According to r²SCAN, the Pt2B(0 1 0) surface [Pnnm] (13.9-Å-thick slab) has a work function of 5.05 eV. According to TM, the LaAuZn2Ge(1 0 0) surface [I4mm] (4.2-Å-thick slab) has a work function of 3.97 eV. At the HSE12s level, a (110)-cut slab of Mn2CoZn (about 8 Å thick, with magnesium in place of the outermost zinc) (remark: doubtful) shows a work function of 3.65 eV. According to PBEsol, the (110) surface of Sc4Zr5 [I4/mmm] (13.5 Å film) has a work function of 3.34 eV.